DFT results

Be7Te5Se2 (P21) / DD-RSH-CAM / theoretical electronic band gap from the dielectric-dependent range-separated hybrid DD-RSH-CAM 3.43 eV
CsSbO3 (R-3, no. 148), atoms: as cut / DD-RSH-CAM / theoretical electronic band gap from the dielectric-dependent range-separated hybrid DD-RSH-CAM 6.06 eV
Tl2Cu2SiS4 (Ibam, no. 72) / DD-RSH-CAM / theoretical electronic band gap from the dielectric-dependent range-separated hybrid DD-RSH-CAM 2.12 eV
BeAl3As3I2 (C2221, no. 20) / DD-RSH-CAM / theoretical electronic band gap from the dielectric-dependent range-separated hybrid DD-RSH-CAM 2.86 eV